DFT results

(CO2)(Cl2) [C2/m]
functional: r2SCAN+rVV10
heat of formation: -0.9 eV/atom

Ba2LuAlSe5 [No. 2]
functional: r2SCAN+rVV10
heat of formation: -2.0 eV/atom

NaLi3Ce2Se6 [No. 12]
functional: DFT (r2SCAN)
heat of formation: -1.6 eV/atom

TiAsSe [Immm]
functional: DFT (r2SCAN)
heat of formation: -1.0 eV/atom

LiY(CN2)2 [No. 60]
functional: DFT (r2SCAN)
heat of formation: -0.9 eV/atom

Na2NiF4 [No. 61]
functional: r2SCAN+U
heat of formation: -2.7 eV/atom

K3Mg2PuCl9 [No. 164]
functional: r2SCAN+U
heat of formation: -2.2 eV/atom

CoNb4C2S4 [No. 10]
functional: DFT (r2SCAN)
heat of formation: -1.0 eV/atom

Sr2In2Bi3 [No. 12]
functional: r2SCAN+rVV10
heat of formation: -0.6 eV/atom

Ti4VCo3 [No. 47]
functional: DFT (r2SCAN)
heat of formation: -0.3 eV/atom

Mn4O(PO4)2 [P21/c]
functional: r2SCAN+U
heat of formation: -2.4 eV/atom

CuCo2Br6 [No. 15]
functional: r2SCAN+U+rVV10
heat of formation: -0.5 eV/atom

Ca2CuAl2 [No. 71]
functional: DFT (r2SCAN)
heat of formation: -0.3 eV/atom

Cm5Tc2O12 [No. 12]
functional: DFT (r2SCAN)
heat of formation: -3.0 eV/atom

HfCoZn [No. 63]
functional: DFT (r2SCAN)
heat of formation: -0.3 eV/atom

Ca4GaP [P4/mmm]
functional: DFT (r2SCAN)
heat of formation: -0.7 eV/atom